Computed values

| crystal | space group | system | method | remark | specific surface energy [J/m^2] |
|---|---|---|---|---|---|
| beta-LiSn | I41/amd | (001) surface, 17.1 Å film | optPBE-vdW | doubtful: it includes the strain energy of another functional's geometry | 0.65 |
| (110)-oriented BaAu₂ surface | I4₁/amd, #141 | 7.8 Å thick layer | GGA-PBEsol | - | 0.55 |
| (100)-oriented ScCuOS surface | P4/nmm, #129 | 10.8 Å thick layer | HSE | doubtful: the cells may differ in a second way, such as a distortion that only some of them made, so their differences needn't come from the stated change | 0.61 |
| Mg5Cu | P-62m | (10-10) surface, 18.4 Å film | TM | doubtful: it includes the strain energy of another functional's geometry | 1.04 |
| CdSn3Se4 | R-3m | (10-10) surface, 4.8 Å film | PET-OMat-S (machine-learned potential) | - | 0.18 |
| (100)-oriented W₂Mo₈Cr surface | C2/m, #12 | 22.9 Å thick layer | r²SCAN+rVV10 | - | 4.08 |
| Hf2PdSi2 | Immm | (100) surface, 7.6 Å film | r²SCAN | - | 2.32 |
| Hf2Zr7 | P-62m | (10-10) surface, 22.4 Å film | r²SCAN | - | 1.83 |